SiH$_2$CH$_2$CHCH$_2$(a) → SiHCH$_2$CHCH$_2$(a) + H(a) on NiSi(111)-Ni/Si
functional: optB88-vdW//rev-vdW-DF2
remark: the same calculation in rev-vdW-DF2 missed its lab check; the barrier may be too low, as DFT didn't follow the whole path
activation energy (E$_a$) relative to the adsorbed reactant state: 0.55 eV

*MoF$_5$ → *MoF$_4$ + *F over Mo(321)
functional: optB88-vdW//rev-vdW-DF2
remark: the same calculation in rev-vdW-DF2 missed its lab check; it probably has a faster way to split
activation energy (E$_a$) relative to the adsorbed reactant state: 0.01 eV
E$_{TS}$ relative to the gas-phase reactant: -4.79 eV

reaction (EtCp)* → cyclo[C(CHCH3)CHCHCHCH]* + H* on Al-terminated RuAl(100)
functional: r²SCAN+rVV10//rev-vdW-DF2
remark: the same calculation in rev-vdW-DF2 missed its lab check
activation energy (E$_a$) relative to the adsorbed reactant state: 1.04 eV

the reaction Ta((CH3)3CN)(N(CH3)2)3(NH3)* → Ta((CH3)3CN)(N(CH3)2)3(NH2)* + H* on N-terminated ε-TaN(10-11)
functional: RPBE//rev-vdW-DF2
remark: further bonds break past the saddle
activation energy (E$_a$) relative to the adsorbed reactant state: 0.49 eV

*COOH → *CO$_2$ + *H over Ir(211)
functional: RPBE//rev-vdW-DF2
activation energy (E$_a$) relative to the adsorbed reactant state: 1.08 eV

the reaction Al(CH3)2BrCl* → Al(CH3)2Cl* + Br* on Al-terminated Al3Ta(110)
functional: RPBE//rev-vdW-DF2
activation energy (E$_a$) relative to the adsorbed reactant state: 0.60 eV

SiHBr$_3$* → SiBr$_3$* + H* on the Si-terminated tetragonal WSi$_2$(112) surface
functional: RPBE//rev-vdW-DF2
remark: the reactant is unbound in this method, so this means little
activation energy (E$_a$) relative to the adsorbed reactant state: 0.52 eV

RuO(OH)(ads) → RuO(ads) + OH(ads) on Ru(10-15)
functional: r²SCAN+rVV10//rev-vdW-DF2
remark: the same calculation in rev-vdW-DF2 missed its lab check; the barrier may be too low, as DFT didn't follow the whole path
activation energy (E$_a$) relative to the adsorbed reactant state: 0.30 eV

the reaction CH3CH2CO* → CH3CHCO* + H* on Co(0001)
functional: optB88-vdW//rev-vdW-DF2
remark: the same calculation in rev-vdW-DF2 missed its lab check
activation energy (E$_a$) relative to the adsorbed reactant state: 0.67 eV

the reaction SiICH2CHCH2* → SiCH2CHCH2* + I* on Si-terminated PtSi(011) (axes b < a < c)
functional: RPBE//rev-vdW-DF2
activation energy (E$_a$) relative to the adsorbed reactant state: 0.45 eV

RhCl(CO)$_2$* → Rh(CO)$_2$* + Cl* on Rh(111) precovered with 6.0 H/nm², 1.01 nm² cell
functional: RPBE//rev-vdW-DF2
activation energy (E$_a$) relative to the adsorbed reactant state: 0.22 eV
E$_{TS}$ relative to the gas-phase reactant: -1.46 eV
transition-state energy relative to that on the clean surface, both referenced to the gas phase: 0.27 eV

CH$_3$CH(CH$_3$)NCCH$_3$* → CH$_3$C(CH$_3$)NCCH$_3$* + H* on the Si-terminated CoSi$_2$(111) surface
functional: optB88-vdW//rev-vdW-DF2
remark: the same calculation in rev-vdW-DF2 missed its lab check
activation energy (E$_a$) relative to the adsorbed reactant state: 1.24 eV

breakdown of CH$_3$C(CH)NC already adsorbed on Co/Si-terminated CoSi(100) into CH$_3$CCH* and CN*
functional: rev-vdW-DF2
remark: this method missed its lab check
activation energy (E$_a$) relative to the adsorbed reactant state: 0.98 eV

the reaction cyclo[C(CCH)CHCHCHCH]* → cyclo[C(CCH)CCHCHCH]* + H* on Al/Ir-terminated IrAl(110)
functional: rev-vdW-DF2
remark: this method missed its lab check
activation energy (E$_a$) relative to the adsorbed reactant state: 0.55 eV

*CH$_3$CH(CH$_3$)OH → *CH$_3$C(CH$_3$)OH + *H over W(110)
functional: RPBE//rev-vdW-DF2
activation energy (E$_a$) relative to the adsorbed reactant state: 1.17 eV
E$_{TS}$ relative to the gas-phase reactant: 0.91 eV

SiCl$_2$F$_2$* → SiCl$_2$F* + F* on the Si-terminated NiSi$_2$(111) surface
functional: rev-vdW-DF2
remark: this method missed its lab check; DFT didn't follow the whole path
activation energy (E$_a$) relative to the adsorbed reactant state: 0.92 eV
E$_{TS}$ relative to the gas-phase reactant: 0.60 eV